Relaxed structures from a DFT study of the reaction OH* → H* + O* on Ru/Si-terminated CsCl-type RuSi(110) precovered with 10.3 O per nm²

They can include metastable forms and reference structures, such as a clean host or a free molecule. Learned potentials proposed many of the starting structures, and made any amorphous part.

A slab (O10Ru32Si32), relaxed in rev-vdW-DF2 with the first 32 atoms held:
74
Lattice="10.1525 0 0 -3.3842 9.5719 0 0 0 22.5" pbc="T T F"
Ru 0.846 1.196 6
Si 3.384 1.196 6
Ru 5.922 1.196 6
Si 8.46 1.196 6
Si 0 3.59 6
Ru 2.538 3.59 6
Si 5.076 3.59 6
Ru 7.614 3.59 6
Ru -0.846 5.982 6
Si 1.692 5.982 6
Ru 4.23 5.982 6
Si 6.768 5.982 6
Si -1.692 8.375 6
Ru 0.846 8.375 6
Si 3.384 8.375 6
Ru 5.922 8.375 6
Si 0 0 8.072
Ru 2.538 0 8.072
Si 5.076 0 8.072
Ru 7.614 0 8.072
Ru -0.846 2.393 8.072
Si 1.692 2.393 8.072
Ru 4.23 2.393 8.072
Si 6.768 2.393 8.072
Si -1.692 4.786 8.072
Ru 0.846 4.786 8.072
Si 3.384 4.786 8.072
Ru 5.922 4.786 8.072
Ru -2.538 7.179 8.072
Si 0 7.179 8.072
Ru 2.538 7.179 8.072
Si 5.076 7.179 8.072
Ru 0.838 1.194 10.044
Ru 2.538 3.599 10.043
Ru 4.213 5.998 10.015
Ru 5.902 8.387 10.015
Ru 5.915 1.164 10.066
Si 8.484 1.159 10.116
Ru 7.591 3.548 10.051
Si 0.022 3.575 10.115
Ru -0.814 6.019 10.052
Si 1.736 5.973 10.116
Si 6.741 6.002 10.116
Ru 0.876 8.394 10.066
Si 3.413 8.355 10.129
Si 3.33 1.235 10.211
Si 5.024 3.596 10.196
Si -1.716 8.422 10.196
Si 5.026 0.035 12.119
Ru 9.292 2.404 12.057
Ru 0.832 4.8 12.057
Ru 5.927 4.881 12.094
Ru 7.524 7.141 12.095
Ru 7.506 0.111 12.156
Ru 4.4 2.325 12.172
Ru 2.4 7.246 12.156
Ru -0.726 9.435 12.171
Si 6.878 2.711 12.463
Si -0.263 6.974 12.464
O 0.839 2.999 13.037
O 9.232 0.655 13.127
O 2.46 5.439 13.129
Si 8.155 5.012 13.177
O 4.078 7.888 13.151
Si 2.183 2.047 13.256
Si 3.898 4.635 13.466
Si -3.068 9.138 13.471
O 7.984 3.424 13.734
O -0.553 5.693 13.736
Si 5.409 6.952 13.655
O 1.512 0.676 14.087
O 3.253 3.139 14.087
O 4.623 5.736 14.546
O 6.283 8.097 14.556
